{"compound": "PtNb", "system": "(100)-cut slab, about 9 Å thick, with Ta for the outermost Nb", "method": "DFT-HSE06", "average DOS within approximately ±0.2 eV of the Fermi level [states/eV per atom]": 0.738}
{"compound": "TaWAs3", "space_group": "#12", "system": "(001) surface, 8.0 Å film", "method": "DFT-PBEsol", "average DOS within approximately ±0.2 eV of the Fermi level [states/eV per atom]": 0.520}
{"compound": "ZnAg4Ca5", "space_group": "#123", "system": "(110) surface, 10.3 Å film", "method": "r2SCAN+D4", "average DOS within approximately ±0.2 eV of the Fermi level [states/eV per atom]": 0.751}
{"compound": "Al2CuNiRu", "space_group": "#107", "system": "(110) surface, 6.3 Å film", "method": "HISS", "average DOS within approximately ±0.2 eV of the Fermi level [states/eV per atom]": 0.310}
{"compound": "oP10-chromium tetraboride", "system": "(001) surface, 7.1 Å film", "method": "DFT-r2SCAN", "average DOS within approximately ±0.2 eV of the Fermi level [states/eV per atom]": 0.252, "spin polarisation near the Fermi level [%]": -33.00, "max. atomic spin moment m_s [μ_B]": 1.301}
{"compound": "Ru3TaGe2", "system": "(101)-cut slab, about 11 Å thick (on the ordered crystal's own axes)", "method": "optB88-vdW", "average DOS within approximately ±0.2 eV of the Fermi level [states/eV per atom]": 0.555}
{"compound": "GaNiPtSc", "space_group": "#187", "system": "(11-20) surface, 10.4 Å film", "method": "DFT-r2SCAN", "average DOS within approximately ±0.2 eV of the Fermi level [states/eV per atom]": 0.596}
{"compound": "BiSn5Mg6", "space_group": "#71", "system": "(001) surface, 21.7 Å film", "method": "DFT-r2SCAN", "average DOS within approximately ±0.2 eV of the Fermi level [states/eV per atom]": 0.451}
{"compound": "CuCo3", "space_group": "#166", "system": "(11-20) surface, 3.7 Å film", "method": "AM05", "average DOS within approximately ±0.2 eV of the Fermi level [states/eV per atom]": 1.353, "max. atomic spin moment m_s [μ_B]": 1.907}
{"compound": "CoCu", "space_group": "R-3m", "system": "(10-11) surface, 4.3 Å film", "method": "HISS", "remark": "doubtful: the cells may be in different spin or electronic states, so their differences needn't come from the stated change", "average DOS within approximately ±0.2 eV of the Fermi level [states/eV per atom]": 0.248, "spin polarisation near the Fermi level [%]": -9.82}
{"compound": "MoNb4Ge3", "space_group": "#140", "system": "(101) surface, 4.5 Å film", "method": "DFT-HSE06", "average DOS within approximately ±0.2 eV of the Fermi level [states/eV per atom]": 0.462}
{"compound": "AuLaSTe", "space_group": "#166", "method": "rVV10", "average DOS within approximately ±0.2 eV of the Fermi level [states/eV per atom]": 0.030}